Q: What does r2SCAN give for eta-Nb3Cr3C?
A: The solar absorptance at zero transmittance is 38 %, the daylight transmission at 10 nm thickness is 13 % and the ⟨ε_2^inter⟩ (800–2500 nm) is 65.

Task: estimate the r2SCAN result for ScMn2CP (space group Cmcm).
Answer: solar absorptance at zero transmittance 47 %, daylight transmission at 10 nm thickness 27 %, width of the hyperbolic region 0.00 eV and ⟨ε_2^inter⟩ (800–2500 nm) 38

Q: What does r2SCAN give for Sr2InSn2 (space group C2/m)?
A: The solar absorptance at zero transmittance is 49 %, the daylight transmission at 10 nm thickness is 20 %, the width of the hyperbolic region is 0.00 eV and the ⟨ε_2^inter⟩ (800–2500 nm) is 21.

Q: What does r2SCAN give for InRh5S8 (space group F-43m)?
A: The solar absorptance at zero transmittance is 57 %, the daylight transmission at 10 nm thickness is 32 % and the ⟨ε_2^inter⟩ (800–2500 nm) is 11.

Q: What does r²SCAN+rVV10 give for BaBi2 (space group P2_1/m)?
A: The solar absorptance at zero transmittance is 52 %, the daylight transmission at 10 nm thickness is 23 %, the width of the hyperbolic region is 0.00 eV and the ⟨ε_2^inter⟩ (800–2500 nm) is 17.

Task: estimate the r²SCAN+rVV10 result for Bi3Te2Se (space group P-3m1).
Answer: solar absorptance at zero transmittance 40 %, daylight transmission at 10 nm thickness 8 %, width of the hyperbolic region 0.00 eV and ⟨ε_2^inter⟩ (800–2500 nm) 18

Task: estimate the r2SCAN result for LiAg3Ir2O6 (space group C2/m).
Answer: solar absorptance at zero transmittance 72 %, daylight transmission at 10 nm thickness 51 %, width of the hyperbolic region 0.00 eV and ⟨ε_2^inter⟩ (800–2500 nm) 6.2

Task: estimate the r²SCAN+rVV10 result for stannite Cu2HgGeTe4 (space group I-42m).
Answer: solar absorptance at zero transmittance 62 %, daylight transmission at 10 nm thickness 44 %, width of the hyperbolic region 0.00 eV and ⟨ε_2^inter⟩ (800–2500 nm) 9.6

Q: What does r²SCAN+rVV10 give for Ga2BiAs (space group I-42d)?
A: The solar absorptance at zero transmittance is 56 %, the daylight transmission at 10 nm thickness is 28 %, the width of the hyperbolic region is 0.00 eV and the ⟨ε_2^inter⟩ (800–2500 nm) is 5.0.

Q: What does r²SCAN+rVV10 give for Au2P2Se6 (space group C2/m)?
A: The solar absorptance at zero transmittance is 68 %, the daylight transmission at 10 nm thickness is 54 %, the width of the hyperbolic region is 0.52 eV and the ⟨ε_2^inter⟩ (800–2500 nm) is 8.1.

Task: estimate the r2SCAN result for CoCrN2 (space group I-42d).
Answer: solar absorptance at zero transmittance 52 %, daylight transmission at 10 nm thickness 32 %, width of the hyperbolic region 0.00 eV and ⟨ε_2^inter⟩ (800–2500 nm) 25

Task: estimate the r2SCAN result for BaSrAuGeSi2 (space group Fmmm).
Answer: solar absorptance at zero transmittance 56 %, daylight transmission at 10 nm thickness 27 %, width of the hyperbolic region 0.00 eV and ⟨ε_2^inter⟩ (800–2500 nm) 15